Simulation summary

ωB97M-V/SMD//B3LYP-D4 with 12 explicit outer waters run on [B(C2O4)(OH)2]⁻(aq), tetrahedral, singlet, ligand bound by 2 carboxyl O; ligand, in any protonation state: oxalate finished: intrinsic atomic orbital charge summed over the explicit outer waters = -0.15 e
ωB97M-V/SMD//B3LYP-D4 with 12 explicit outer waters run on aqueous [Sn(H2O)5]²⁺, roughly square pyramidal, singlet finished: intrinsic atomic orbital charge summed over the explicit outer waters = 0.56 e
ωB97M-V/SMD//B3LYP-D4 with 12 explicit outer waters run on aqueous [Ni(C2H8N2)2(H2O)2]²⁺, octahedral, triplet, ligand bound by 4 amine N; ligand, in any protonation state: ethylenediamine finished: intrinsic atomic orbital charge summed over the explicit outer waters = 0.20 e
ωB97M-V/SMD//B3LYP-D4 with 12 explicit outer waters run on aqueous [MoCl(OH)4(H2O)]⁻, octahedral, triplet finished: intrinsic atomic orbital charge summed over the explicit outer waters = -0.25 e
ωB97M-V/SMD//B3LYP-D4 with 12 explicit outer waters run on [Ga(CN)(H2O)5]²⁺(aq), octahedral, singlet, ligand bound by 1 C; ligand, in any protonation state: cyanide finished: intrinsic atomic orbital charge summed over the explicit outer waters = 0.80 e
ωB97M-V/SMD//B3LYP-D4 with 12 explicit outer waters run on uncharged aqueous species [MoF5(H2O)], octahedrally coordinated, doublet spin state finished: intrinsic atomic orbital charge summed over the explicit outer waters = 0.32 e
ωB97M-V/SMD//B3LYP-D4 with 12 explicit outer waters run on [Ni(C2H7NO)(H2O)4]²⁺(aq), octahedral, triplet, ligand bound by 1 alcohol OH and 1 amine N, protonated at coordinated alcohol O; ligand, in any protonation state: ethanolamine finished: intrinsic atomic orbital charge summed over the explicit outer waters = 0.46 e
ωB97M-V/SMD//B3LYP-D4 with 12 explicit outer waters run on [CrCl2(H2O)4]⁺(aq), oct., spin mult. 4 finished: intrinsic atomic orbital charge summed over the explicit outer waters = 0.59 e
ωB97M-V/SMD//B3LYP-D4 with 12 explicit outer waters run on [Al(NH2OH)(H2O)5]3+ cation in aqueous media, octahedral, singlet, ligand bound by 1 O on N, protonated at amine N; ligand, in any protonation state: hydroxylamine finished: intrinsic atomic orbital charge summed over the explicit outer waters = 0.86 e
ωB97M-V/SMD//B3LYP-D4 with 12 explicit outer waters run on aqueous [VO(NH3)(H2O)4]²⁺, octahedral, doublet finished: intrinsic atomic orbital charge summed over the explicit outer waters = 0.62 e
ωB97M-V/SMD//B3LYP-D4 with 12 explicit outer waters run on uncharged aqueous species [Zn(NO3)(OH)(H2O)3], square pyramidal, singlet, ligand bound by 1 O; ligand, in any protonation state: nitrate finished: intrinsic atomic orbital charge summed over the explicit outer waters = 0.12 e
ωB97M-V/SMD//B3LYP-D4 with 12 explicit outer waters run on [Ga(HO2)(H2O)5]²⁺(aq), octahedral, singlet, ligand bound by 1 O, protonated at O; ligand, in any protonation state: peroxide finished: intrinsic atomic orbital charge summed over the explicit outer waters = 0.72 e
ωB97M-V/SMD//B3LYP-D4 with 12 explicit outer waters run on [MoO3F2(H2O)]²⁻ in aqueous solution, geometry: octahedral, multiplicity: 1 finished: intrinsic atomic orbital charge summed over the explicit outer waters = -0.43 e
ωB97M-V/SMD//B3LYP-D4 with 12 explicit outer waters run on aqueous [ZrCl3(OH)(H2O)2], octahedral, singlet finished: intrinsic atomic orbital charge summed over the explicit outer waters = 0.38 e
ωB97M-V/SMD//B3LYP-D4 with 12 explicit outer waters run on aqueous [Ru(C5H7O2)(H2O)4]⁺, octahedral, singlet, ligand bound by 2 carbonyl O; ligand, in any protonation state: acetylacetonate finished: intrinsic atomic orbital charge summed over the explicit outer waters = 0.22 e
ωB97M-V/SMD//B3LYP-D4 with 12 explicit outer waters run on aqueous [Zn(C4H4O4)(H2O)5], octahedral, singlet, ligand bound by 1 carboxyl O; ligand, in any protonation state: succinate finished: intrinsic atomic orbital charge summed over the explicit outer waters = 0.05 e
ωB97M-V/SMD//B3LYP-D4 with 12 explicit outer waters run on aqueous [FeF5(H2O)]²⁻, octahedral, sextet finished: intrinsic atomic orbital charge summed over the explicit outer waters = -0.41 e
ωB97M-V/SMD//B3LYP-D4 with 12 explicit outer waters run on uncharged aqueous species [Sb(C6H6O7)(OH)(H2O)], square pyramidal, singlet, ligand bound by 1 alcohol O and 2 carboxyl O, protonated at carboxyl O ×2; ligand, in any protonation state: citrate finished: intrinsic atomic orbital charge summed over the explicit outer waters = -0.07 e